DFT results

Sc2In3GaN6 (space group C2/m), neutral In-on-Sc antisite, 36-atom cell, from the pure elements
functional: MACE-MPA-0 (machine-learned potential)
defect formation energy: 4.25 eV

HfCo4As2 (space group P42/mnm), (100) surface, 10.4 Å film
functional: PBEsol
magnetic moment: 0.64 μB/atom

Ti2Rh (space group I4/mmm), (001) surface, 9.7 Å film
functional: PET-OMat-S (machine-learned potential)
surface energy: 2.34 J/m^2

ZrTi$_{3}$Pt$_{4}$Si$_{4}$ (space group Pm), neutral Zr-on-Pt antisite (site 2 of 4), pure-element reservoirs, 24-atom supercell
functional: rev-vdW-DF2
remark: doubtful: it includes the strain energy of another functional's geometry
defect formation energy: 2.52 eV

Li$_{2}$O (space group P4$_{2}$/mnm), P atom occupying an O lattice site, site fraction 1/8
functional: HSE06
substitution energy: 6.11 eV

3R β-CuCNS, Mn atom occupying a Cu lattice site, site fraction 1/8
functional: DD-RSH-CAM
calculated maximum bandgap in the neighbourhood of the Fermi energy: 3.121 eV
calculated energy gap between occupied and unoccupied states: 0.000 eV
net spin magnetisation per cell: 4 Bohr magnetons
maximum atom-resolved spin moment: 4.424 Bohr magnetons
experiment: CuCNS (β, R3m): optical gap 3.6 eV (p-type, absorption edge at 345 nm, diffuse reflectance)

YRu2Zn2C (space group P4/mmm), neutral Zn interstitial, 24-atom cell
functional: HSE12s
DOS near E$_{F}$ (about ±0.4 eV): 0.299 states/eV per atom

SrAgBiSe$_{3}$ (space group P2$_{1}$/m)
functional: HISS+SOC
CBM effective mass: 0.30 m0

Ca$_{3}$HfZr$_{2}$N$_{6}$ (space group C2/m), As atom occupying a N lattice site (next to 3 Ca, 2 Hf and 1 Zr), site fraction 1/18
functional: r2SCAN
substitution energy: 3.47 eV

Hf$_{6}$CuZn$_{5}$ (space group Immm)
functional: PBEsol
cell volume per atom: 17.1 A^3/atom

YAgSe2 (space group P-421m), (100) surface, 9.9 Å film
functional: r2SCAN
surface energy: 0.56 J/m^2

Ti5WGe2Si2 (space group Cmmm), (100) surface, 7.1 Å film
functional: rev-vdW-DF2
DOS near E$_{F}$ (about ±0.2 eV): 0.980 states/eV per atom

ordered W$_{0.1875}$Mo$_{0.8125}$ (space group Amm2), neutral Mo-on-W antisite (next to 7 Mo and 1 W), supercell of 32 atoms, under molybdenum-rich conditions
functional: PET-MAD-S 1.6 (machine-learned potential)
defect formation energy: 0.01 eV

BZrN$_{2}$Cl (space group I-4m2)
functional: PET-MAD-S 1.6 (machine-learned potential)
lowest zone-center optical phonon frequency (negative if imaginary): 160.7 1/cm

Ba2HfO4 (space group I4/mmm), (001) surface, 6.7 Å film
functional: PBE0@PBE
electron affinity (EA): 0.65 eV

Ca$_{2}$Zn$_{2}$SiGe (space group P-6m2)
functional: r2SCAN+D3(BJ)
DOS near E$_{F}$ (about ±0.2 eV): 0.192 states/eV per atom

LaCN$_{2}$F, (110) film, slab thickness of about 13 Å, indexed in the ordered cell, F atoms nearest the surface replaced with Cl
functional: HSE06
VBM depth below vacuum: 6.93 eV

CaGa$_{2}$Al (space group Pnma), (001)-oriented surface, d$_{slab}$ = 5.6 Å
functional: BEEF-vdW
DOS near E$_{F}$ (about ±0.2 eV): 0.384 states/eV per atom

Ba$_{2}$Ge$_{6}$Te$_{7}$Se (space group Cm)
functional: PBEsol
crystallographic density D$_{x}$: 5.910 g/cc
mean nearest-neighbour (NN) spacing: 2.774 Å
unit cell dimension a: 8.669 Å
b: 8.497 Å
c lattice constant: 13.02 Å
cell angle beta (conventional cell): 99.61 °

MgCdZn$_{2}$Te$_{4}$ (space group P3m1)
functional: vdW-DF2
remark: doubtful: it includes the strain energy of another functional's geometry
formation energy: -0.57 eV atom⁻¹

Pt$_{3}$Ag$_{2}$ (space group P1), neutral vacancy on the Pt sublattice (site 2 of 6), 30 atoms per supercell
functional: r2SCAN
mean outward relaxation of the nearest neighbours around the defect: -0.034 Å
maximum displacement of a host atom from its unrelaxed position: 0.137 Å

CaSn$_{2}$S$_{5}$ (space group Pmmn), sheet, 3-layer stack
functional: optB88-vdW
directionally averaged hole effective mass (harmonic mean): 0.727 m0

Co$_{2}$PdNi (space group P-6m2), (11-20)-oriented surface, d$_{slab}$ = 3.8 Å
functional: HSE06
electron work function: 4.32 eV

BaMnP$_{2}$Se$_{8}$ (space group P-3)
functional: PBEsol+DMFT
largest persistent d-electron local moment in the paramagnet: 3.500 Bohr magnetons
largest instantaneous d-shell magnetic moment: 3.701 Bohr magnetons

PdSnS (space group Pca2$_{1}$)
functional: PET-MAD-S 1.6 (machine-learned potential)
cell volume per atom: 19.6 A^3/atom

monoclinic ScOF, (010)-oriented surface, d$_{slab}$ = 7.7 Å
functional: PET-OMAD-S (machine-learned potential)
surface energy: 2.01 J/m^2

WPt2Cu (space group P4/mmm), (110) surface, 7.8 Å film
functional: r2SCAN
DOS near E$_{F}$ (about ±0.2 eV): 0.631 states/eV per atom

monoclinic NbTe2 (space group C2/m), Na substituting for Nb (site 2 of 2), 1 in 9
functional: r2SCAN+SOC
remark: doubtful: it includes the strain energy of another functional's geometry
substitution energy: 1.58 eV

UPb2TeO8 (space group P21/c), (001) surface, 4.0 Å film
functional: LDA+U
calculated lowest direct bandgap: 2.624 eV

TaMoNiAl (space group F-43m)
functional: HISS
bulk modulus B: 209 GPa

SrPdIn (space group P-62m), (10-10)-oriented surface, d$_{slab}$ = 6.5 Å
functional: r2SCAN+D3(BJ)-ATM
surface energy: 0.89 J/m^2

HgZn$_{2}$Se$_{2}$Te (space group P3m1), (11-20)-oriented surface, d$_{slab}$ = 6.3 Å
functional: HISS
remark: doubtful: it includes the strain energy of another functional's geometry
surface energy: 0.29 J/m^2